According to optB88-vdW//rev-vdW-DF2, the reaction Ni(Cp)* → Ni* + (Cp)* on Al/Ni-terminated NiAl(110) precovered with 2.4 Ni(Cp) per nm² (1.64 nm² cell) (remark: this method puts whole depositions too far uphill) has a ΔrE for separately adsorbed species of 0.87 eV.
According to ωB97M-V//r²SCAN+rVV10, the reaction OH* + OctSH → C8H17S* + H2O (OctSH = 1-octanethiol) on amorphous SiO2 with 4.1 OH per nm² (2.90 nm² cell) (remark: not checked against measurements; one patch of a glass that a learned potential made; the slab has a lower form) has a reaction energy from the separated reactants to the adsorbed products of -0.63 eV, an overall energy change of reaction from isolated reactants to isolated products of -0.13 eV and an energy of desorption of the volatile product of 0.50 eV.
At the RPBE//rev-vdW-DF2 level, O2* dissociation to 2 O* on Rh(111) (remark: not checked against measurements) shows a ΔrE for separately adsorbed species of -2.58 eV.
At the rev-vdW-DF2 level, the loss of one H atom from adsorbed CH2C(C)CH2 to the Mo(111) surface, leaving CH2C(C)CH* and H* (remark: not checked against measurements) shows a ΔrE for separately adsorbed species of -0.40 eV.
According to RPBE//r²SCAN+rVV10, the etch step *RuOCl2 + *Cl → RuOCl3(g) (the Ru is an adatom, and takes Cl from the terrace) on Ru(0001) with a terrace Cl coverage of 4.0 nm⁻² (surface unit cell of 1.01 nm²) (remark: not checked against measurements) has a reaction energy with the adsorbed products as the final state of 0.66 eV and an E_rxn to the adsorbed product (lowest-energy configuration found) of 0.09 eV.
At the optB88-vdW//r²SCAN+rVV10 level, the reaction [C6H6N]* + Ru(tmm)(CO)3 → [C6H6N]Ru(tmm)(CO)2* + CO (Ru(tmm)(CO)3 = tricarbonyl(trimethylenemethane)ruthenium) at a full inhibitor layer of aniline (bound by aniline → C6H6N* + ½ H2; 4.5 per nm²), less one molecule per cell, on bare TiN(100) (1.78 nm² cell) (remark: not checked against measurements) shows a reaction energy from the separated reactants to the adsorbed products of 0.73 eV and an overall energy change of reaction from isolated reactants to isolated products of 0.87 eV.
According to rev-vdW-DF2, the loss of one O atom from adsorbed CH2CHCH(CH2)O to the Ir(111) surface, leaving CH2CHCHCH2* and O* (remark: not checked against measurements) has a ΔrE for separately adsorbed species of -0.40 eV.
According to optB88-vdW//r²SCAN+rVV10, the reaction EtOH → OEt* + H* (by O-H scission, opening one of the surface's Si-N bonds; EtOH = ethanol) on amorphous Si3N4 with 4.3×10¹⁴ cm⁻² NH2 and 4.3×10¹⁴ cm⁻² NH (1.16 nm² surface unit cell) (remark: not checked against measurements; its edge-sharing tetrahedra may be unusually reactive; one patch of a glass that a learned potential made; the slab has a lower form) has an energy of the adsorbed products relative to the separated reactants, with surface annealing of -1.12 eV.